{"formula": "Ti4Ir3 intermetallic", "sg": "I4/mmm", "xc": "r2SCAN", "B0 [GPa]": 213}